Calculated properties

With r²SCAN+rVV10, we obtain for a substrate-free HfO<sub>2</sub> film 8 cation layers thick, cut parallel to the (-101) plane of the monoclinic P21/c crystal (surface loading of 2 H<sub>2</sub>O for every 35 Å² of each face) (remark: not checked against measurements) an effective coordination number in cation layer 1 (counted from the surface, mean of both faces) of 6.2, an effective coordination number in cation layer 2 (counted from the surface, mean of both faces) of 6.8, an effective coordination number in cation layer 3 (counted from the surface, mean of both faces) of 6.7 and an effective coordination number in cation layer 4 (counted from the surface, mean of both faces) of 6.8.
Calculations on a wurtzite AlN (0001) slab model (space group P63mc, 6 cation layers, no substrate) (2×2 in-plane cell, positive termination decorated with Cl⁻ and negative termination with H⁺, 2 of each per 33 Å²) with r²SCAN+rVV10 (remark: not checked against measurements) yield an effective coordination number in cation layer 1 (counted from the polarization's positive face) of 3.7, an effective coordination number in cation layer 2 (counted from the polarization's positive face) of 3.8, an effective coordination number in cation layer 3 (counted from the polarization's positive face) of 3.9, an effective coordination number in cation layer 4 (counted from the polarization's positive face) of 3.9, an effective coordination number in cation layer 5 (counted from the polarization's positive face) of 3.9 and an effective coordination number in cation layer 6 (counted from the polarization's positive face) of 3.8.
With r²SCAN+rVV10, we obtain for a free-standing (100) slab of antipolar orthorhombic (Pbca) ZrO<sub>2</sub> with 6 cation layers (Miller indices referred to a 10.1 × 5.3 × 5.1 Å cell, 1 HF adsorbed per 27 Å² surface cell on each side) (remark: not checked against measurements) an effective coordination number in cation layer 1 (counted from the surface, mean of both faces) of 5.9, an effective coordination number in cation layer 2 (counted from the surface, mean of both faces) of 6.8 and an effective coordination number in cation layer 3 (counted from the surface, mean of both faces) of 6.9.
Calculations on a freestanding Hf<sub>0.5</sub>Zr<sub>0.5</sub>O<sub>2</sub> membrane with (001) faces and 8 cation layers, derived from the centrosymmetric Pbcn polymorph (hkl relative to a 5.0 Å × 5.7 Å × 5.2 Å cell, alternating Hf and Zr cation planes, unpassivated) with r²SCAN+rVV10 (remark: not checked against measurements) yield an effective coordination number in cation layer 1 (counted from the surface, mean of both faces) of 4.6, an effective coordination number in cation layer 2 (counted from the surface, mean of both faces) of 5.9, an effective coordination number in cation layer 3 (counted from the surface, mean of both faces) of 5.8 and an effective coordination number in cation layer 4 (counted from the surface, mean of both faces) of 5.8.
With r²SCAN+rVV10, we obtain for a free-standing (100)-cut membrane of rutile-structured TiO<sub>2</sub> (P42/mnm) comprising 6 cationic layers (both faces substituted, each with 3 × (NH instead of O) per 54 Å², 2×2 cell) (remark: not checked against measurements; sensitive to the arrangement of H) an effective coordination number in cation layer 1 (counted from the face with the higher vacuum level) of 4.6, an effective coordination number in cation layer 2 (counted from the face with the higher vacuum level) of 5.8, an effective coordination number in cation layer 3 (counted from the face with the higher vacuum level) of 5.9, an effective coordination number in cation layer 4 (counted from the face with the higher vacuum level) of 5.9, an effective coordination number in cation layer 5 (counted from the face with the higher vacuum level) of 5.8 and an effective coordination number in cation layer 6 (counted from the face with the higher vacuum level) of 4.6.
With r²SCAN+rVV10, we obtain for a free-standing α-Al<sub>2</sub>O<sub>3</sub>(01-12) thin film (corundum, R-3c, 10 cation layers) (indices in the a, b, c = 4.8, 4.8, 13.0 Å setting, adsorbate-free) (remark: not checked against measurements) an effective coordination number in cation layer 1 (counted from the surface, mean of both faces) of 4.8, an effective coordination number in cation layer 2 (counted from the surface, mean of both faces) of 5.8, an effective coordination number in cation layer 3 (counted from the surface, mean of both faces) of 5.8, an effective coordination number in cation layer 4 (counted from the surface, mean of both faces) of 5.8 and an effective coordination number in cation layer 5 (counted from the surface, mean of both faces) of 5.8.
Calculations on a wurtzite ZnO (10-10) slab model (space group P63mc, 2 cation layers, no substrate) (no adsorbates) with r²SCAN+rVV10 (remark: not checked against measurements; the film left that phase as it relaxed, and what it became depends on the search) yield an effective coordination number in cation layer 1 (counted from the surface, mean of both faces) of 3.3.